[r2SCAN] tetragonal La2Ga2Sn (space group No. 127), neutral La-on-Ga antisite defect (La(Ga)), 30-atom cell, chemical potentials of the pure elements: defect formation enthalpy ΔHf = 2.2 eV
[HSE06] MnSbTe, neutral Te-on-Sb antisite defect (Te(Sb)) in a sheet, 36-site supercell: density of states N(E) averaged over approximately EF ± 0.4 eV = 0.374 states/eV per atom, degree of spin polarisation around EF = 32.12 %, total spin magnetic moment of the cell = 37.68 Bohr magnetons, largest local spin magnetic moment μ_spin = 3.696 Bohr magnetons
[r2SCAN] orthorhombic BaSc2HfO6 (space group No. 26), F incorporated on the O sublattice (F(O)) (site 3 of 4), 8.33% F doping: lattice parameter along the a axis = 8.243 Å, unit-cell edge length b = 5.415 Å, cell parameter along the c axis = 5.727 Å, doped-site bond distance d_avg, averaged over the 2 nearest neighbours = 2.346 Å, relative change in volume per atom = 1.303 %
[PBEsol] hexagonal FePt2 (space group No. 194), (10-10) face, 14.9 Å thick: magnetization M = 1.3 μB/atom
[r2SCAN] rhombohedral Mg2Pb3S3Se2 (space group No. 166), (11-20) face, 8.0 Å thick: E_vac − E_CBM = 3.1 eV
[r2SCAN] Ti6CoSe2 (space group P-62m): mean atomic volume = 15 Å3/atom
[PBEsol] WMo3 (space group P4/mmm), neutral W-on-Mo antisite (next to 4 Mo and 4 W), 32-atom cell, Mo-rich: defect formation enthalpy ΔHf = 0.0 eV
[r2SCAN] Cr2CoGe (space group F-43m), Al substituting for Ge, 1 in 8 (remark: doubtful): density of states N(E) averaged over approximately EF ± 0.4 eV = 0.516 states/eV per atom, degree of spin polarisation around EF = 84.63 %, total spin magnetic moment of the cell = 7.252 Bohr magnetons, largest local spin magnetic moment μ_spin = 2.829 Bohr magnetons
[r2SCAN] tetragonal AgCu (space group No. 123), (110) face, 6.1 Å thick: workfunction = 4.5 eV
[HSE06] monoclinic Cs2MoO2S2 (space group No. 15), (001) face, 8.7 Å thick: average distance from each atom to its closest neighbor = 2.254 Å, slab thickness between the outermost nuclei = 7.760 Å, shortest interatomic contact = 1.730 Å
[r2SCAN] orthorhombic PbBrI (space group No. 62), (100) face, 8.7 Å thick: theoretical minimum direct band gap = 3.044 eV
[PBEsol] orthorhombic Hf5TaRu6 (space group No. 71), neutral missing Hf atom (V(Hf)) (site 3 of 3), 24-atom cell, chemical potentials of the pure elements: defect formation enthalpy ΔHf = 3.5 eV
[r2SCAN] orthorhombic Pb4SnSe2Te3 (space group No. 42) (remark: doubtful: the k-mesh, or the interpolation on it, may be too coarse): lattice parameter along the a axis = 6.307 Å, unit-cell edge length b = 6.395 Å
[PBEsol+DMFT] rhombohedral CrZrCN (space group No. 160), Hf incorporated on the Zr sublattice (Hf(Zr)), 25% Hf doping (remark: not the ground state): maximum dynamically screened moment of a d shell in the paramagnetic state = 2.622 Bohr magnetons, max. d-shell μ_inst = 2.974 Bohr magnetons
[HSE12s] enargite-type Cu3SbS4, Fe incorporated on the Cu sublattice (Fe(Cu)) (site 1 of 2), 1/12 substitution (remark: doubtful: the cell isn't fully relaxed): density of states N(E) averaged over approximately EF ± 0.4 eV = 0.177 states/eV per atom, degree of spin polarisation around EF = 30.02 %, total spin magnetic moment of the cell = 3.02 Bohr magnetons, largest local spin magnetic moment μ_spin = 3.635 Bohr magnetons
[MACE-MPA-0 (machine-learned potential)] pyrite-type RuO2, Hf incorporated on the Ru sublattice (Hf(Ru)), 1/8 substitution: substitution energy E_sub = -6.4 eV